[DFT (r2SCAN)] NaSmGeO4 in Pnma: E_f = -2.64 eV/atom
[DFT (r2SCAN)] orthorhombic LuAP (LuAlO3) in Pnma: ρ = 8.34 g cm⁻³, decomposition energy ΔEd (compound minus competing phases) = 9 meV atom⁻¹, cohesion energy = 6.87 eV/atom; vs experiment: density 8.34 g/cm³ (perovskite, single crystal)
[DFT (r2SCAN)] FeMo17N36 in Cm, (001) surface: γ_surf = 1.88 J m-2
[r2SCAN+rVV10] tetragonal BaLa5Se8 in I-4: elongation of the crystal's equilibrium form = 1.02, Wulff shape flatness = 1, ⟨γ⟩_Wulff = 0.78 J m-2, formation energy ΔEf for a 5 nm crystallite = -2.186 eV/atom, sphericity Ψ of the equilibrium particle shape = 0.97, relative area of the {001} form in the equilibrium morphology = 5.6 %
[r2SCAN+rVV10] InSiS3 in P1: volume = 23.5 A^3/atom
[DFT (r2SCAN)] trigonal PrOs2P2 in P3_221: ρ = 10.68 g cm⁻³, decomposition energy ΔEd (compound minus competing phases) = 22 meV atom⁻¹, density of states at the Fermi energy = 0.41 per eV per atom
[DFT (r2SCAN)] orthorhombic Hf3BN2 in Cmcm: ρ = 13.23 g cm⁻³, decomposition energy ΔEd (compound minus competing phases) = 48 meV atom⁻¹, cohesion energy = 7.34 eV/atom, density of states at the Fermi energy = 0.28 per eV per atom
[DFT (r2SCAN)] cubic CrZr31N32 in Pm-3m, spin-paired calculation: ρ = 7.22 g cm⁻³, cohesion energy = 7.08 eV/atom, density of states at the Fermi energy = 0.332 per eV per atom
[r2SCAN+rVV10] Gd2BiO2 in I4/mmm, (101) surface: γ_surf = 1.02 J m-2
[DFT (r2SCAN)] tetragonal LaGa2Al2 in I4/mmm: incompressibility = 78 GPa
[r2SCAN+rVV10] monoclinic Sr5Ga6O14 in P2_1/c: ρ = 5.00 g cm⁻³, decomposition energy ΔEd (compound minus competing phases) = 1 meV atom⁻¹, cohesion energy = 5.32 eV/atom
[r2SCAN+rVV10] LaCrOS2 in Pnma: incompressibility = 102 GPa
[r2SCAN+rVV10] cubic ordered In0.875Al0.125P in F-43m, B interstitial: partial atomic volume of a single added B atom = 26.4 Å^3, change in total magnetization of the cell upon insertion of one B atom = 0.83 μB
[r2SCAN+rVV10] orthorhombic MgCd2Te2S in Imm2: net magnetization = 0.00 Bohr magnetons per atom
[DFT (r2SCAN)] B11 TiAu: elongation of the crystal's equilibrium form = 1, Wulff shape flatness = 1.02, area fraction of the dominant facet family in the Wulff shape = 26 %, ⟨γ⟩_Wulff = 1.74 J m-2, formation energy ΔEf for a 5 nm crystallite = -0.238 eV/atom, sphericity Ψ of the equilibrium particle shape = 0.94
[r2SCAN+rVV10] rhombohedral CrSnS3 in R-3: incompressibility = 30 GPa